* Br1 P1 Ti1 (space group P3m1, #156), point defect Ge_P, 1 in every 9 substituted: rVV10 ΔE_sub 1.87 eV
* Nb1 S2 Se2 W1 (space group P3m1, #156), point defect Sb_Nb, 1 in every 4 substituted: vdW-DF-cx (remark: doubtful: it includes the strain energy of another functional's geometry) ΔE_sub 4.37 eV
* Sn2Si3C5 (space group P3m1), P substituting for C (site 5 of 5), 1 in 15: AM05 (remark: doubtful: it includes the strain energy of another functional's geometry) ΔE_sub 0.64 eV
* Nb1 Ru2 Ti1 (space group P4/mmm, #123), point defect Au_Ru, 1 in every 16 substituted: PBEsol ΔE_sub 1.03 eV
* B1 C1 Li1 (space group P6_3/mmc, #194), point defect Mg_Li, 1 in every 18 substituted: PBEsol (remark: doubtful: it includes the strain energy of another functional's geometry) ΔE_sub 1.07 eV
* Ge2 Sn3 (space group C2/m, #12), point defect Bi_Ge (site 1 of 2), 1 in every 12 substituted: LDA ΔE_sub 0.18 eV
* S4 Se1 Zn5 (space group I-4, #82), point defect Ga_Zn (next to 4 S), 1 in every 15 substituted: r2SCAN (remark: doubtful: it includes the strain energy of another functional's geometry) ΔE_sub 1.87 eV
* Ga2 In1 N3 (space group P3m1, #156), point defect Mg_In, 1 in every 4 substituted: PBE (remark: doubtful: it includes the strain energy of another functional's geometry) ΔE_sub -0.76 eV
* zinc blende SiGe, point defect Bi_Si, 1 in every 27 substituted: r2SCAN ΔE_sub 1.66 eV
* Ge5 N16 Si7 (space group P1, #1), point defect Sb_Ge (site 1 of 5), 1 in every 5 substituted: PBE+D3 (remark: doubtful: it includes the strain energy of another functional's geometry) ΔE_sub 3.88 eV
* B1 W2 (space group I4/mcm, #140), point defect Mo_W, 1 in every 16 substituted: r2SCAN ΔE_sub -0.13 eV
* Ga1 In3 P4 (space group P-43m, #215), point defect Zn_Ga, 1 in every 4 substituted: MACE-MPA-0+D3(BJ) (machine-learned potential) ΔE_sub 0.30 eV
* Ge1 Se1, point defect Cl_Se in a sheet, -1% in-plane biaxial strain, 1 in 16 substituted: PBE ΔE_sub 0.63 eV
* Ge1 N4 Si2 (space group P2_1/m, #11), point defect Ga_Ge, 1 in every 4 substituted: PBEsol ΔE_sub 1.01 eV
* Ga1 In1 Te2 (space group P-6m2, #187), point defect P_Te (next to 3 Ga), 1 in every 16 substituted: vdW-DF-cx (remark: doubtful: it includes the strain energy of another functional's geometry) ΔE_sub 0.81 eV
* Al1 As4 In5 P2 (space group Pm, #6), point defect Si_As (site 2 of 4), 1 in every 8 substituted: PBE ΔE_sub 1.49 eV
* TaNbO5 (space group P21/m), P substituting for O (next to 1 Nb and 1 Ta), 1 in 20: PBE ΔE_sub 6.20 eV
* Mo1 S4 W1 (space group P-6m2, #187), point defect Sb_W, 1 in every 4 substituted: LDA (remark: doubtful: it includes the strain energy of another functional's geometry) ΔE_sub 6.00 eV
* Ca2Mn3O8 (space group C2/m), Sb substituting for Mn (site 2 of 2), 1 in 6: AM05 (remark: doubtful: it includes the strain energy of another functional's geometry) ΔE_sub 1.89 eV
* O2 Si1 (space group I4_1/amd, #141), point defect Ge_Si, 1 in every 10 substituted: PBEsol (remark: doubtful) ΔE_sub 3.16 eV
* Ag1 P2 (space group P2_1/c, #14), point defect Ge_P (5-fold site), 1 in every 16 substituted: PET-OMat-S (machine-learned potential) ΔE_sub 0.31 eV
* As1 Br2 Rb1 Sn2 (space group P-6m2, #187), point defect Se_Br, 1 in every 8 substituted: r2SCAN (remark: doubtful) ΔE_sub 0.89 eV
* C6 Si5 Sn1 (space group Cm, #8), point defect Al_Sn, 1 in every 4 substituted: PBEsol ΔE_sub -1.39 eV
* MoSi2-type Hf2Cu (space group I4/mmm, #139), point defect Ti_Hf, 1 in every 18 substituted: r2SCAN (remark: doubtful: it includes the strain energy of another functional's geometry) ΔE_sub 0.19 eV